DFT results

Task: estimate the r2SCAN molecular dynamics result for the recoil ejection of NH from the surface of AlN(101̄0) with one OH on each top Al and one H on each top N (recoil: 10.84 eV to whole NH, direction: outward normal, N-Al bonds to surface: 3, depth of group's N below highest atom: 2.25 Å, cell: 0.93 nm², temperature: 0 K, one trajectory).
Answer: NH displacement along the outward normal at t = 95.75 fs 3.51 Å, NH displacement along the outward normal at t = 124.25 fs 4.02 Å and NH displacement along the outward normal at t = 145.25 fs 4.50 Å

Q: What does PBEsol on r2SCAN geometries give for Mn diffusing by the vacancy mechanism in cubic zirconium carbide (No. 225) (substitutional on the Zr site, paired with a Zr vacancy, chemical potentials limited by the elemental phases or spontaneous vacancy formation, competing compounds neglected) (remark: the same calculation in r2SCAN missed its lab check; a lower path may be missing; diffusion in real samples may be far faster)?
A: The E_a for diffusion, equilibrium c_v, Zr-rich is 10.72 eV and the E_a for diffusion, equilibrium c_v, C-rich is 9.75 eV.

Q: What does r2SCAN ΔSCF on r2SCAN+rVV10 geometries give for an F atom (bonded to Mo; one of 3 alike) of intact adsorbed MoF6 on amorphous HfO2 with 6.7 F per nm² (coverage 0.84 per nm²) (remark: its lab check passed, but had no case like this; one small patch, and a learned potential made the glass; the surface is metastable, as it has a lower form; a bond of the surface opens; less sure, as electrons probably drifted into a level that the hole pulls down)?
A: The F 1s binding energy (referenced to the vacuum level of the adsorbate-free surface, calibrated to one measured line) is 690.63 eV.

Task: estimate the ωB97M-V//ωB97X-D3(BJ) result for the gas-phase ion-pair formation e⁻ + BMe2(dmae) → BMe(dmae)⁺ + CH3⁻ + e⁻ (dmae: 2-dimethylaminoethoxo) (remark: not checked against measurements).
Answer: E_th (thermochemical, 0 K) 7.75 eV

Task: estimate the rev-vdW-DF2//r2SCAN+rVV10 result for the reaction Ti* + F* + HCOOH(g) → Ti(HCOO)* + HF(g) at a top Ti atom (originally bonded to 4 O and 2 F) on fluorinated anatase TiO₂(101) with an F coverage of 10.3 nm⁻² (1.16 nm² supercell) (remark: not checked against measurements).
Answer: ligand uptake energy (negative = exothermic) 0.47 eV

Q: What does rev-vdW-DF2 give for the band of the Si-O stretch of OH bonded to Si (mixed with the motion of the slab's own bonds; 2 modes per cell) at the reacting site after the step O-H* + Si(nPr)Cl3 → O-SiCl3* + C3H8 on α-cristobalite SiO₂(101) with a single-silanol density of 4.9 nm⁻² (1.6 nm² surface cell) (remark: the product may have lower forms)?
A: The mean length of the bonds involved in the stretch is 1.634 Å.

Task: estimate the harmonic transition-state theory on rev-vdW-DF2 result for H₂O₂* → OOH* + H* on Ir(111) already carrying 2.9 × 10¹⁴ CH₂CHCH₂/cm² (supercell area of 1.03 nm²) (remark: this method missed its lab check on clean surfaces' barriers; an adsorbed state may be short-lived).
Answer: log10 of the reverse rate coefficient in s⁻¹ per surface site at 300 °C, for unit coverages of the reacting species 7.4

Task: estimate the r2SCAN result for the 13 O atoms (those within 4 Å of the defect) at an O vacancy (charge 0; the missing O was bonded to 3 Ga; nearest metals Ga at 1.5 Å, In at 2.2 Å, Ga at 2.8 Å, Ga at 2.9 Å and Ga at 3.4 Å) in amorphous In-Ga oxide (In:Ga = 1:2) (remark: not checked against measurements; a learned potential made the glass).
Answer: mean initial-state ΔE_B(O 1s) relative to the same atoms with no defect -0.15 eV

Q: What does LAK on r2SCAN geometries give for a metal with a share of the trapped electrons at interstitial H (charge -1; with two electrons trapped on metals) in amorphous InGaZnO4 of low density (5.24 g/cm³) (remark: such values missed their lab check, which had only other elements; a learned potential made the glass; some sites may ionize in a larger cell; some sites aren't minima in HSE06; most sites include a lasting rearrangement of the glass; most sites are probably less stable than at charge +1)?
A: The average absolute ¹¹⁵In quadrupole coupling constant C_Q over 37 sites occupied by In is 308 MHz, the min abs(C_Q) for ¹¹⁵In over 37 sites where that atom is In is 103 MHz, the ¹¹⁵In nuclear quadrupole coupling constant C_Q (absolute value, maximum over 37 indium sites) is 473 MHz, the spread (1 s.d.) in the absolute value of the nuclear quadrupole coupling constant C_Q of ¹¹⁵In among 37 sites where the atom is indium is 89 MHz and the average absolute ¹¹⁵In quadrupole coupling constant C_Q for the 14 sites where In is bonded to 4 O is 292 MHz.

Q: What does r2SCAN give for Be on Si's site next to vanadium (V, which isn't a vacancy) on Si's site in 4H-SiC (P63mc) (4H polytype, charge -1, on the Si site with 4 C at 1.88 to 1.89 Å and the Si site with 4 C at 1.89 to 1.90 Å) (remark: such values missed their lab check)?
A: The initial-state C 1s core-level binding energy shift relative to the pristine crystal for an atom 1.2 Å from the defect center is -0.52 eV, the initial-state C 1s core-level binding energy shift relative to the pristine crystal for an atom 2.0 Å from the defect center is -1.12 eV, the ΔE_B(C 1s) relative to the perfect crystal (initial state, mean of 2 atoms 2.5 Å from the defect centre) is -0.23 eV, the ΔE_B(Si 2p) relative to the perfect crystal (initial state, mean of 2 atoms 2.6 Å from the defect centre) is -0.45 eV, the ΔE_B(C 1s) relative to the perfect crystal (initial state, mean of 2 atoms 2.9 Å from the defect centre) is -1.27 eV and the initial-state C 1s core-level binding energy shift relative to the pristine crystal for an atom 3.4 Å from the defect center is -0.08 eV.

Task: estimate the ωB97M-V//r2SCAN+rVV10 result for the ligand transfer F* + SiCl3(CH3) → Cl* + SiFCl2(CH3), which hands Cl to the added Zr atom (originally bonded to 6 F) on β-ZrF₄(100) plus one ZrF₄ formula unit (1.54 nm² supercell) (remark: r2SCAN+rVV10 missed its lab check on barriers).
Answer: energy barrier from the adsorbed state 0.63 eV, transition state energy with respect to the separated reactants 0.09 eV, reverse reaction barrier with the products still adsorbed 0.87 eV and highest overall barrier between any state and a later state, with the desorption step counted 0.76 eV

Q: What does ωB97X-D3(BJ) give for the gas-phase abstraction TaH3Cp2 + NH2 → TaH2Cp2 + NH3?
A: The first reactant's reacting Ta–H bond length is 1.77 Å, the Ta–H Mayer bond order in the first reactant (reacting bond) is 0.92 and the first reactant's Hirshfeld charge on tantalum is 0.25 e.

Q: What does HSE06 give for Al on Si's site next to interstitial C in diamond cubic Si (Fd-3m) (net spin 0 μB at charge +1 and 1 μB at charge 0, in a metastable form at charge 0) (remark: it has rearranged away from the named sites; the same atoms are lower as another defect; such barriers missed their lab check, and real ones can be far lower)?
A: The activation barrier for capture of an electron at charge +1, Marcus model is 1.33 eV and the E_b (Marcus), hole capture, q = 0 is 1.38 eV.

Task: estimate the transition-state theory on RPBE//r2SCAN+rVV10 result for the etch step (*N)(*O)2SiF + H2O(g) → (*O)2SiF(OH) + *NH (H2O breaking the Si-N back bond) on amorphous Si2N2O with 1.7 NH2, 3.4 OH and 3.4 NH per nm² (at the Si that starts bonded to F at 1.59, O at 1.62, O at 1.62 and N at 1.70 Å, whose 1.70 Å bond breaks, 1.18 nm² cell) (remark: r2SCAN+rVV10 missed its lab check on barriers; a lower path may exist; its edge-sharing tetrahedra may be unusually reactive; one patch of a glass that a learned potential made; one site of one small amorphous model; the path runs on past a lower adduct; the surface is metastable, as it has a lower form).
Answer: log10 of the reaction rate per free site in s⁻¹ from the gas phase at 1 Torr and 250 °C -10.2, log10 of the reaction rate per free site in s⁻¹ from the gas phase at 1 Torr and 600 °C -5.2, base-10 logarithm of the first-order rate constant in s⁻¹ for reaction of the adsorbed reactant at 25 °C -14.7, base-10 logarithm of the first-order rate constant in s⁻¹ for reaction of the adsorbed reactant at 250 °C -3.0 and base-10 logarithm of the first-order rate constant in s⁻¹ for reaction of the adsorbed reactant at 600 °C 3.2

Q: What does ωB97M-V//ωB97X-D3(BJ) give for the gas-phase abstraction Ni(EtCp)2 + CH3 → Ni(cyclo[C(CHCH3)CHCHCHCH])(EtCp) + CH4 (remark: this method missed its lab check on transition metals' reaction enthalpies)?
A: The Δ_rH(298 K) is -90.7 kJ mol⁻¹, the reaction free energy ΔG at 100 °C and 1 bar is -84.4 kJ mol⁻¹, the reaction free energy ΔG at 200 °C and 1 bar is -82.7 kJ mol⁻¹, the reaction free energy ΔG at 300 °C and 1 bar is -80.8 kJ mol⁻¹ and the reaction free energy ΔG at 400 °C and 1 bar is -78.9 kJ mol⁻¹.

Task: estimate the r2SCAN+rVV10 result for vacancy-compensated Pr-doped HfO₂ in the antipolar Pbca structure, 6.25% Pr on cation sites, 1.56% V_O on O sites (fully relaxed Hf₃₀Pr₂O₆₃ supercell, one special quasi-random structure).
Answer: effective coordination number around Pr 7.0, average bond length of Pr 2.377 Å, effective coordination number around Hf 6.6, average bond length of Hf 2.129 Å, effective coordination number around O 3.3 and average bond length of O 2.134 Å

Q: What does HSE06 give for a Hf monovacancy (VHf) in HZO (No. 7) (net spin moment: 0 μB for charge -2, 1 μB for charge -3, metastable defect configuration for charge -3) (remark: a lower electronic state was found; one charge is never the lowest (negative U); one vibration describes it poorly; the host also self-traps holes; from an extrapolated curve; such barriers missed their lab check, and real ones can be far lower)?
A: The E_b (Marcus), hole capture, q = -3 is 0.15 eV.

Task: estimate the PBEsol result for randomly placed Zn atoms on Al sites in NiAl (Pm-3m) (11.8 per 100 lattice sites, or 24% of the Al sites).
Answer: g(E_F), electronic density of states per atom at the Fermi level 0.48 states/(eV atom)

Q: What does rev-vdW-DF2 give for the transition state for diffusion of F into the Si-terminated C49-TiSi2(021) surface (axes a < c < b, the most weakly bound atom of an adsorbed layer of 4.9 F atoms/nm² (4 per cell), with the others left on the surface, between its most stable site on the surface and that up to 2.37 Å deep) (remark: the real surface would probably be partly covered by its own adatoms; the saddle leads to a state with a displaced host atom)?
A: The q_Bader(F) is -0.98 e.

Q: What does HISS give for an O substitutional on N neighboring a N monovacancy (ON–VN) in β-silicon nitride (No. 176) (N sites: CN = 3 to Si, d_avg = 1.73 Å, and CN = 3 to Si, d_avg = 1.74 Å, M = 1 μB (q = +1), 0 μB (q = 0)) (remark: one charge is never the lowest (negative U); this method missed its lab check)?
A: The E(0/+1) - E_VBM is 2.18 eV and the E_CBM - E(0/+1) is 4.45 eV.

Q: What does optB88-vdW//rev-vdW-DF2 give for the reaction H₂* + F* → HF* + H* on Ru(0001) precovered with 11.8 F per nm² (supercell area of 1.02 nm²) (remark: the same calculation in rev-vdW-DF2 missed its lab check on clean surfaces' barriers)?
A: The activation barrier from reactants adsorbed at infinite separation is 0.73 eV.

Q: What does HSE06 ΔSCF on r2SCAN+rVV10 geometries give for a C atom (in C4H10AlO; bonded to 3 H and Al) of the adsorbed product of the step AlMe2(OiPr) → AlMe(OiPr)* + Me* on bare Ge(100), with buckled dimers (p(2×2)) (coverage 0.78 per nm²) (remark: its lab check passed, but had no case like this; the product may have lower forms)?
A: The C 1s binding energy (referenced to the vacuum level of the adsorbate-free surface, calibrated to one measured line) is 288.60 eV.

Q: What does r2SCAN give for an O atom (bonded to 2 Ga and 1 Zn; 2.89 Å from the defect) at interstitial H (charge +1; as a hydroxyl; nearest metals Ga at 2.3 Å, Ga at 2.8 Å, Ga at 2.9 Å, Zn at 2.9 Å and Ga at 3.1 Å) in gallium zinc oxide (amorphous, 5 Ga per 1 Zn) (remark: such values missed their lab check; a learned potential made the glass)?
A: The C_Q(¹⁷O) is -3.01 MHz and the quadrupolar asymmetry is 0.45.

Q: What does PBEsol give for the band of the bend of GeH bonded to two Ge and Si (mixed with the bend of GeH bonded to Ge and two Si; 2 modes per cell) on Si0.5Ge0.5(100)-(2×1), with one H on each dimer atom (1.2 nm² cell) (remark: not checked against measurements; one random arrangement of the alloy)?
A: The infrared band strength per cell for out-of-plane polarisation is 0.4 km/mol.

Q: What does r2SCAN with HSE06 band edges give for Gd on Ta's site in Ta3N5 (Cmcm) (on the 4c site with 6 N neighbours at a mean 2.08 Å)?
A: The ZPL (e⁻ capture at q = +2) is 1.43 eV, the E_rel (e⁻ capture at q = +2) is 0.64 eV, the average phonon energy ⟨ħω⟩ for electron trapping at a defect of charge +2 is 89 meV, the classical energy barrier to non-radiative electron capture by the defect in charge state +2 is 0.25 eV and the FWHM at 300 K of the luminescence from electron capture by a centre of charge +2 is 0.58 eV.

Task: estimate the TASK on r2SCAN geometries result for the F-43m ZnSe host with phosphorus incorporated at 3.12% of the selenium lattice positions (6.9×10²⁰ cm⁻³) (regularly spaced neutral dopants, constrained to the pristine r2SCAN cell, no SO coupling) (remark: not checked against measurements).
Answer: doped-to-undoped band velocity ratio at the Fermi surface, corrected for supercell band folding 0.97, band-unfolding weight on the Fermi surface 76 %, P character of the band at the Fermi surface 12 % and projected weight of the undoped band on the atom to be replaced, at the Fermi surface 2.4 %

Task: estimate the r2SCAN result for an O atom (bonded to 4 In; 3.45 Å from the defect) at an O vacancy holding two H (charge 0; as two H on metals; the missing O was bonded to 3 In; nearest metals In at 2.0 Å, In at 2.3 Å, In at 2.5 Å, Zn at 2.9 Å and In at 3.4 Å) in amorphous In-Zn oxide (In:Zn = 5:1) (remark: such values missed their lab check; a learned potential made the glass).
Answer: C_Q(¹⁷O) 1.83 MHz and quadrupolar asymmetry 0.57

Task: estimate the rev-vdW-DF2 result for the reaction Si2H6* → 2 SiH3* on Rh(211) precovered with 1.7 hfac per nm² (1.78 nm² cell, hfac: hexafluoroacetylacetonate) (remark: this method missed its lab check on clean surfaces' barriers; an adsorbed state may be short-lived; the layer has a lower arrangement that the search missed; the layer rearranges into a higher form than its reference, and a lower one may exist; the search may have missed a lower arrangement of the layer; the path may rise further; only an estimate, as no saddle converged).
Answer: reverse E_a relative to isolated adsorbed products 4.92 eV

Q: What does PBEsol on r2SCAN geometries give for Bi on N's site in Nb2N (P-31m) (the lowest of the inequivalent sites, rich limits set by the pure elements or spontaneous vacancies, ignoring other compounds) (remark: not checked against measurements)?
A: The defect formation energy of dissolved Bi, Nb-rich chemical potentials, bulk Bi reference is 7.61 eV and the defect formation energy of dissolved Bi, N-rich chemical potentials, bulk Bi reference is 10.83 eV.

Q: What does PBE0-D3(BJ) on r2SCAN+rVV10 geometries give for one Ne atom in a-Y₂Si₂O₇ (energetically preferred site in one glass model, centered 2.57 Å from the nearest atom of the unperturbed network, closest approach Ne–O at 2.63 Å) (remark: not checked against measurements; a learned potential made the glass)?
A: The E_sol (vs. free gas, < 0 if bound) is 0.06 eV.

Q: What does PBEsol on r2SCAN geometries give for the Ga knock-on in hexagonal gallium nitride (No. 186) (wz structure, 4 N nearest neighbours, 192 atoms at 0 K, kick direction [-0.52 1 -0.48 0.13], angular offset 41° from a neighbour bond, impact parameter 0.5 Å relative to the Ga atom 3.2 Å along the path, one simulation with 46.9 eV kinetic energy given to the PKA) (remark: not checked against measurements)?
A: The stored defect energy after relaxation is 14.64 eV.

Q: What does r2SCAN molecular dynamics give for the recoil ejection of O from the surface of amorphous Al₂O₃ bearing F, in a rearranged configuration (PKA: O with 3 O–Al bonds to the surface, depth from topmost atom: 1.41 Å, E_PKA = 12.66 eV, direction: outward normal, cell: 1.11 nm², temperature: 0 K, one trajectory) (remark: a learned potential made the glass)?
A: The O height change z(4.42 fs) − z(0) is 0.54 Å, the O height change z(9.28 fs) − z(0) is 1.07 Å, the O height change z(14.21 fs) − z(0) is 1.51 Å, the O height change z(22.33 fs) − z(0) is 2.03 Å, the O height change z(32.73 fs) − z(0) is 2.55 Å and the O height change z(44.97 fs) − z(0) is 3.07 Å.